First-principles data

At the HSE06 level, the point defect Hg(Al) in Ba-Al compound Ba2Al [I4/mmm] (1 in every 9 substituted) (remark: doubtful) shows a ΔE_sub of -1.0 eV. According to BEEF-vdW, the point defect Ba(La) in Ca-La-Pd-Cu compound CaLaPdCu [Amm2] (1 in every 6 substituted) (remark: doubtful: it includes the strain energy of another functional's geometry) has a ΔE_sub of 0.5 eV.